detailed balance with unit sticking on optB88-vdW//rev-vdW-DF2 gives CH2CHCHCH2 adsorbed on Mo(110) (remark: the same calculation in rev-vdW-DF2 missed its lab check on binding energies) a log10 of the desorption rate constant in s⁻¹ at 200 °C of -10.7, a log10 of the desorption rate constant in s⁻¹ at 300 °C of -5.6 and a log10 of the desorption rate constant in s⁻¹ at 400 °C of -2.0.